formula & space group & method & remark & electron effective mass [m_e] \\
\hline
orthorhombic KLaHf2O6 (potassium lanthanum hafnium oxide) & Pmm2 & DFT-PBE & doubtful & 0.88 \\